DFT results

low-density a-InGaZnO₄ (ρ = 4.75 g/cm³), Zn atom (with a share of the trapped electrons; neighbours O at 1.96 and 1.97 Å; nearest metal Ga at 2.40 Å; 4.02 Å from the defect) at an O vacancy holding one H (charge -1; as H on metal; the missing O was bonded to 1 Ga and 3 Zn; nearest metals Ga at 1.7 Å, Zn at 1.8 Å, Zn at 2.1 Å, Ga at 3.7 Å and In at 3.7 Å) by LAK ΔSCF on r2SCAN geometries (remark: not checked against measurements; a learned potential made the glass; it may ionize in a larger cell; metals trap two of the electrons, and in HSE06 such forms are almost never as stable as charge +1; without the cell's charged background, about 0.2 eV higher per unit of positive charge) -> core-level Zn 2p binding-energy shift (relative to its element's mean in the defect-free film) -0.24 eV
N on O's site in amorphous In-Ga-Zn oxide (In:Ga:Zn = 3:1:1), at an O site originally bonded to Zn at 2.07 Å, In at 2.12 Å, In at 2.16 Å, In at 2.22 Å by HISS (remark: a learned potential made the glass; not checked against measurements, and a related check on crystals missed; one site in one model) -> transition level below conduction band (+1/-1) 1.28 eV, transition level above valence band (+1/-1) 1.95 eV
clean Si(111)-2×2 with adatoms, band of the rock of CH3 bonded to Si (mixed with the wag of SiH2 bonded to C and Si; 2 modes per cell) at the reacting site after the step SiH3CH3(g) → SiH2CH3* + H* (at an adatom and the nearest rest atom (bare Si and bare Si)), 1.5 nm² cell by GGA-PBEsol (remark: not checked against measurements; the product may have lower forms; rough, from few k-points) -> infrared intensity (per cell, summed over both in-plane directions) 51 km/mol
MFM capacitor at V = 0 (film: Pca21 HfO₂ (001), both electrodes: MoN (0001) with Mo termination), 8 cation planes thick, NiAs-type MoN strained to fit the film, abrupt single-domain model, polarization counted from cubic fluorite by PBEsol with a finer k-mesh on r2SCAN+rVV10 geometries (remark: the same calculation in HSE06 missed its lab check; the electrode is strained by up to 5.7%) -> electron barrier (interface that the polarization points away from) 1.47 eV, electron barrier (interface that the polarization points toward) 1.89 eV, hole barrier (interface that the polarization points away from) 2.94 eV, hole barrier (interface that the polarization points toward) 2.52 eV
an adlayer of CN on Si-terminated PtSi(011) (axes b < a < c), 1.58 nm² cell by RPBE//rev-vdW-DF2 (remark: not checked against measurements; the surface itself rearranges; at best metastable in rev-vdW-DF2; a forced packing, past saturation) -> mean formation energy per adsorbate (10.8 per nm², against CH4(g), NH3(g) and H2(g)) 3.60 eV
gaseous YMe2, name: dimethylyttrium by B2GP-PLYP-D3(BJ)//ωB97X-D3(BJ) (remark: not checked against measurements) -> vertical ionization energy 5.81 eV, adiabatic ionization energy 5.75 eV, vertical electron affinity 0.85 eV, adiabatic electron affinity 0.91 eV, anion vertical detachment energy 0.89 eV
an extra In atom in amorphous Al2O3, charge +1, Fermi level at mid-gap, mean over cells' lowest sites by r²SCAN (remark: not checked against measurements; a learned potential made the glass) -> solution energy (against bulk In) 1.34 eV, solution energy (against a free In atom) -1.05 eV
bare W(110), MoCl5 adsorbed on a full inhibitor layer of diethyl sulfide (bound by Et2S → C2H5S* + C2H5*; 2.7 per nm²), 1.48 nm² cell by transition-state theory on rev-vdW-DF2//r2SCAN+rVV10 (remark: not checked against measurements; the inhibitors move aside, over an unknown barrier; with estimated vibrations) -> Arrhenius activation energy of molecular desorption (400 °C) 3.42 eV, log10 of the rate constant of molecular desorption in s⁻¹ (250 °C) -14.3, log10 of the rate constant of molecular desorption in s⁻¹ (400 °C) -6.9, log10 of the rate constant of molecular desorption in s⁻¹ (550 °C) -2.3
amorphous mixed oxide of indium, gallium and zinc in the atomic proportions 2:1:3, O atom (bonded to 2 In and 1 Ga; 2.31 Å from the defect) at an O vacancy (charge +2; the missing O was bonded to 2 In, 1 Ga and 1 Zn; nearest metals In at 2.2 Å, Ga at 2.3 Å, In at 2.3 Å, Zn at 2.9 Å and Zn at 3.4 Å) by LAK on r2SCAN geometries (remark: such values missed their lab check; a learned potential made the glass; includes a lasting rearrangement of the glass) -> quadrupole coupling C_Q of ¹⁷O 4.00 MHz
vacuum-separated ZrO₂ (010) slab containing 6 cation planes and constructed from the non-centrosymmetric orthorhombic structure (space group Pca2_1), polar axis c, at -1.5% biaxial strain, bare by r2SCAN+rVV10 (remark: not checked against measurements) -> in-plane stress along the cell's 5.01 Å edge (of the equally strained bulk crystal, positive if tensile) -6.04 GPa, in-plane stress perpendicular to the cell's 5.01 Å edge (of the equally strained bulk crystal, positive if tensile) -6.16 GPa, in-plane shear stress magnitude along the cell's 5.01 Å edge (of the equally strained bulk crystal) 0.01 GPa, surface stress along the cell's 5.01 Å edge (positive if tensile) -1.38 N/m, surface stress perpendicular to the cell's 5.01 Å edge (positive if tensile) 1.67 N/m, magnitude of the shear surface stress along the cell's 5.01 Å edge 0.00 N/m
gaseous CH3CCN(CH3)CH3, 10 Pa in 100 Pa of N2 by unimolecular rate theory on r2SCAN-D4//PBE0-D3(BJ) (remark: the same calculation in ωB97M-V missed its lab check on main-group rates; faster routes may be missing) -> log10 of an upper bound on the total one-step unimolecular decomposition rate in s⁻¹ (100 °C) -12.2, log10 of an upper bound on the total one-step unimolecular decomposition rate in s⁻¹ (200 °C) -5.6, log10 of an upper bound on the total one-step unimolecular decomposition rate in s⁻¹ (300 °C) -1.4, log10 of an upper bound on the total one-step unimolecular decomposition rate in s⁻¹ (400 °C) 1.4, temperature at which an upper bound on the total one-step unimolecular decomposition rate reaches 0.01 s⁻¹ 280 °C
Pt(111) (clean surface), MoO2Cl2 adsorbed on a full inhibitor layer of 3-hexyne (bound by hexyne → C6H9* + ½ H2; 3.0 per nm²), less one molecule per cell,, 1.67 nm² cell, gas at 10 Pa by transition-state theory on r2SCAN+rVV10 (remark: not checked against measurements; with estimated vibrations) -> log10 of the equilibrium fractional coverage by the intact molecule, ignoring reactions (400 °C) -2.2
gas-phase reaction MoCpMe(CO)3 + SiH4 → MoCpH(CO)3 + SiH3Me by ωB97M-V//PBE0-D3(BJ) (remark: not checked against measurements; oxidative addition wasn't searched) -> activation enthalpy at 298 K (one step, from separated reactants) 198.5 kJ/mol, Gibbs energy of activation at 298 K and 1 bar (one step, from separated reactants) 242 kJ/mol, Gibbs energy of activation at 500 K and 1 bar (one step, from separated reactants) 273 kJ/mol, Gibbs energy of activation at 700 K and 1 bar (one step, from separated reactants) 304 kJ/mol
As₂Se₃ (C2/m, #12), B_As center, on the 4i site with 6 Se neighbours at a mean 2.69 Å, with the pure elements as reservoirs by r2SCAN+rVV10 with HSE06 band edges (remark: not checked against measurements) -> formation energy with Fermi level in mid gap 0.61 eV, most stable charge with Fermi level in mid gap 0.00 e
Sc-Ta co-doped m-ZrO₂ (P21/c), 6.25 cat% Sc and 6.25 cat% Ta, stress-free, one quasi-random Zr28Sc2Ta2O64 cell by GGA-PBEsol (remark: not checked against measurements) -> mean optical permittivity 5.34
Cl loss from SiBrCl₂* to give SiBrCl* and Cl* on the Si-terminated (210) facet of TiSi (axis convention b < c < a) by harmonic transition-state theory on r2SCAN+rVV10//rev-vdW-DF2 (remark: the same calculation in rev-vdW-DF2 missed its lab check on barriers) -> log10 of the forward rate constant in s⁻¹ (200 °C) 10.9, log10 of the forward rate constant in s⁻¹ (300 °C) 11.2, log10 of the forward rate constant in s⁻¹ (400 °C) 11.4, log10 of the backward rate constant in s⁻¹ (300 °C, per site at unit coverages) 10.2